First-principles data

Task: estimate the r2SCAN meta-GGA result for Y3Al4 (space group Immm, no. 71).
Answer: volume dependence of the magnetic moment, ∂ln m/∂ln V -0.53 and bulk modulus 65.0 GPa